Task: estimate the DFT (r2SCAN) result for an O atom (bonded to 3 Ga; 3.97 Å from the defect) (the lower in coupling of 2 such) at an O vacancy holding one H (charge -1; as H on metal; the missing O was bonded to 3 Ga; nearest metals Ga at 1.7 Å, Ga at 1.9 Å, Ga at 2.1 Å, Ga at 3.1 Å and Ga at 3.3 Å) in non-crystalline Ga₂O₃ (remark: such values missed their lab check; a learned potential made the glass; metals trap two of the electrons; includes a lasting rearrangement of the glass).
Answer: ¹⁷O QCC (C_Q) 5.29 MHz and electric-field-gradient (EFG) asymmetry η 0.50

Task: estimate the HISS result for a nitrogen–zinc defect pair (N_O–Zn_Ga) in InGaZnO₄ (P2/m) (ordered cations, at the O site with nearest neighbours 2 Ga + 2 Zn (d_avg = 2.03 Å), spin moment 1 μB in the -1 charge state and 0 μB in the -2 charge state) (remark: the pair isn't bound at some charges).
Answer: ΔQ (-1/-2) 5.09 amu^½ Å and maximum atomic displacement between charge states -1 and -2 0.35 Å

Task: estimate the r2SCAN ΔSCF on r2SCAN+rVV10 geometries result for a surface Si atom (bonded to 4 N; 0.2 Å below the adsorbate-free surface's top heavy atom) beside reacted CF4 (split into CF2 (on N) and 2 × F (on Si)) on pristine β-Si₃N₄(0001) (0.67 nm⁻² coverage) (remark: its lab check passed, but had no case like this; the surface is metastable, as it has a lower form; other products may be lower).
Answer: BE(Si 2p3/2) relative to E_vac of the surface prior to adsorption (single-line experimental calibration) 107.98 eV, XPS chemical shift of Si 2p3/2 from the substrate component 1.17 eV, Si 2p3/2 CLS in the initial-state approximation, relative to the substrate peak 1.03 eV and core-hole screening contribution to the Si 2p3/2 BE shift relative to the substrate signal 0.14 eV

Task: estimate the PBEsol at r2SCAN's lattice result for a carbon–silicon defect pair (C_O–Si_Zr) in monoclinic ZrO₂ (charge +3, at a 3-fold site of O, C1 symmetry, local vibrational mode: the highest of 3, mainly a stretch of O-C) (remark: its lab check passed, but had no case like this).
Answer: wave number within the harmonic approximation 1249 cm-1

Task: estimate the RPBE//rev-vdW-DF2 result for SiHBr₂(ads) → SiHBr(ads) + Br(ads) on HfSi(210) (Si termination, b < c < a setting) (remark: not checked against measurements).
Answer: ΔE_r (each adsorbed species calculated separately) -0.29 eV

Task: estimate the hybrid DFT (HSE06) result for a strontium–lithium defect pair (Sr_Hf–Liᵢ) in baddeleyite-type HfO₂ (charge 0, spin 1/2, about C1 symmetry, nucleus: Hf with 7 O at 1.96 to 2.26 Å, 2.26 Å from the atom with the most spin) (remark: this charge is never the stable one).
Answer: spin-up minus spin-down electron count in the atom's Voronoi cell -0.013 electrons, site-projected net spin of s character (PAW sphere) -0.001 electrons, p contribution to the site's PAW-sphere spin magnetisation -0.001 electrons and atomic d spin population ρ_d (PAW sphere) -0.012 electrons

Task: estimate the HSE06 ΔSCF on r2SCAN+rVV10 geometries result for a surface O atom (bonded to H and Si, and to Ru of the adsorbate; 0.1 Å above the adsorbate-free surface's top heavy atom) beside the adsorbed product of the step O-Ru(EtCp)* + H2O + H2O → O-Ru(OH)* + EtCpH + H2O (earlier: Ru(EtCp)(dmpd) binds at O-H and loses dmpd as Hdmpd; dmpd = 2,4-dimethylpentadienyl) on α-cristobalite SiO2(101) with 4.9 single silanols per nm² (coverage 0.61 per nm²) (remark: its lab check passed, but had no case like this; the product may have lower forms).
Answer: BE(O 1s) relative to E_vac of the surface prior to adsorption (single-line experimental calibration) 539.24 eV and XPS chemical shift of O 1s from the substrate component 1.29 eV

Task: estimate the RPBE//rev-vdW-DF2 result for the reaction Ir(MeCp)(chd)* → Ir(cyclo[CH2CHCHCHCHCH])(MeCp)* + H* on Ir(211) precovered with 7.7 NH per nm² (1.82 nm² cell, chd: 1,3-cyclohexadiene) (remark: an adsorbate's ring lies on the surface, and has nearly left its metal; the barrier may be far too high, as the path may not begin at the reactant's lowest pose; the barrier may be too low, as DFT didn't follow the whole path; DFT didn't follow the whole path; the reactant is unbound in this method, so this means little).
Answer: reaction barrier measured from the adsorbed reactant 1.57 eV

Task: estimate the r2SCAN on r2SCAN+rVV10 geometries result for the reaction Ge-Se + H2S → Ge-SH + H-Se of one molecule with one Ge-Se bond in glassy GeSe₂ (single site chosen for a low-energy product: bond length 2.38 Å, Ge under attack with 4 Se neighbors, departing Se with 2 Ge neighbors and a bond angle of 81°) (remark: barely checked against measurements; a learned potential made the glass; probably about 0.2 eV too low, to judge by coupled cluster on molecules).
Answer: TS energy (relative to the isolated molecule and bare glass) 1.14 eV and ΔE‡ relative to the molecule's lowest minimum beside the bond 1.26 eV

Q: What does transition-state theory on RPBE//r2SCAN+rVV10 give for the etch step (*Si)3Si(OH) + HF(g) + H2O(g) → (*Si)2SiF(OH) + *SiH + H2O(g) (HF breaking the Si-Si back bond, with H2O as the proton's relay) on Si(111), with one OH on each top Si atom (1.15 nm² cell) (remark: r2SCAN+rVV10 missed its lab check on barriers; a higher saddle may lie on the way)?
A: The common logarithm of the rate coefficient in s⁻¹ for crossing the barrier from the adsorbed state at 25 °C is -24.2, the common logarithm of the rate coefficient in s⁻¹ for crossing the barrier from the adsorbed state at 250 °C is -8.3 and the common logarithm of the rate coefficient in s⁻¹ for crossing the barrier from the adsorbed state at 600 °C is 0.2.

Task: estimate the LAK with a full core hole on r2SCAN geometries result for an O atom (neighbours Zn at 1.93 Å (which has 4 O), Zn at 1.94 Å (4 O), Zn at 1.96 Å (4 O), Zn at 2.05 Å (5 O); 2.56 Å from the defect) at an O vacancy (charge 0; the missing O was bonded to 1 Ga and 3 Zn; nearest metals Ga at 1.4 Å, Zn at 1.6 Å, Zn at 2.2 Å, Zn at 2.3 Å and Zn at 3.2 Å) in non-crystalline Ga-Zn oxide of metal composition Ga:Zn = 1:2 (broadening width 1 eV, energies corrected to reproduce the experimental peak in ZnO) (remark: such values missed their lab check; a learned potential made the glass).
Answer: X-ray absorption onset E_onset at the O K edge (0.25 Mb criterion) 532.04 eV, centre of gravity of the oxygen K-edge X-ray absorption spectrum over 528–548 eV 538.77 eV, location of the 1st of 2 maxima in the O K-edge absorption cross-section 535.4 eV and hν at the 2nd of 2 O K-edge absorption maxima 544.5 eV

Q: What does r2SCAN+rVV10 give for B3-type ZnO:Hf with cation-site occupancies of 2.08% Hf and 2.08% compensating vacancies (stress-free, Zn₄₆HfO₄₈ SQS supercell, one configuration)?
A: The effective coordination number around Zn is 4.0, the average bond distance of Zn to its bonded neighbors is 1.964 Å, the effective coordination number around Hf is 4.0, the average bond distance of Hf to its bonded neighbors is 1.959 Å, the effective coordination number around O is 3.9 and the average bond distance of O to its bonded neighbors is 1.965 Å.

Task: estimate the HSE06 + one-dimensional multiphonon theory result for rhodium at the gallium position (Rh_Ga) in GaP (net spin moment: 3 μB for charge -1, 2 μB for charge -2) (remark: from an extrapolated curve; such values missed their lab check badly, and real capture can be far faster).
Answer: electron capture cross section by direct multiphonon emission at 300 K for the defect in charge state -1 1e-17 cm², electron capture cross section by direct multiphonon emission at 150 K for the defect in charge state -1 7.2e-19 cm², electron capture cross section by direct multiphonon emission at 450 K for the defect in charge state -1 3.7e-17 cm², direct multiphonon rate coefficient for electron capture at T = 300 K into the defect with initial charge q = -1 1.9e-10 cm³/s and activation energy of the electron capture cross-section near 300 K, charge state -1 0.09 eV

Q: What does hybrid DFT (HSE06) give for an aluminum–hafnium defect pair (Al_Ge–Hf_Ge) in alpha-quartz GeO₂ (P3₁21) (charge 0, spin 1/2, about C1 symmetry, nucleus: O with 1 Ge at 1.74 Å and 1 Al at 1.75 Å, 2.46 Å from the atom with the most spin) (remark: HSE06, which gave the structure, may spread the hole too far)?
A: The ¹⁷O A_iso is -30.8 MHz, the A_dip(¹⁷O) (A∥ = A_iso + 2A_dip) is -42.4 MHz, the spin-up minus spin-down electron count in the atom's Voronoi cell is 0.255 electrons, the site-projected net spin of s character (PAW sphere) is 0.006 electrons and the p contribution to the site's PAW-sphere spin magnetisation is 0.221 electrons.

Q: What does hybrid DFT (HSE06) give for a magnesium–tin defect pair (Mg_C–Sn_C) in C (Fd3̄m) (charge +1, spin 1/2, about Cs symmetry, nucleus: Sn with 6 C at 1.97 to 2.31 Å and 1 Mg at 2.26 Å, part of the defect, 1.99 Å from the atom with the most spin) (remark: the isotropic part lacks core polarization)?
A: The ¹¹⁹Sn isotropic hyperfine parameter is 824 MHz and the anisotropic ¹¹⁹Sn hyperfine coupling constant b (A∥ = a + 2b) is -49.2 MHz.

Task: estimate the PBEsol with a finer k-mesh on r2SCAN+rVV10 geometries result for a wurtzite Al₀.₆₇Sc₀.₃₃N(0001) film sandwiched between Ti-terminated TiN(111) electrodes under short-circuit conditions (8 cation planes thick, ordered alloy with zigzag chains of the rarer cation, rock-salt TiN strained to fit the film, abrupt single-domain model, with 1 N removed and 1 O added for each outermost cation at its top interface, polarized toward the top interface) (remark: not checked against measurements; the electrode is strained by up to 5.6%; includes any change in the interface's reconstruction).
Answer: ΔE relative to the stoichiometric interface, N₂ and O₂ references at 0 K, uncorrected -2.43 eV per N replaced